First-principles data

1. Hf3ZrS2Se6 (space group P3m1), P substituting for S (site 1 of 2), 1 in 8: r²SCAN+D3(BJ) substitution energy 2.76 eV